First-principles data

gas-phase reaction Ga(OtBu)3 → Ga(OH)(OtBu)2 + Me2C=CH2 by PBE0-D3(BJ) → magnitude of the imaginary frequency at the transition state 1566 cm⁻¹, interatomic distance between carbon and hydrogen in the transition state, for the bond that breaks 1.292 Å, interatomic distance between oxygen and carbon in the transition state, for the bond that breaks 2.102 Å, length of the incipient O-H bond at the first-order saddle point 1.344 Å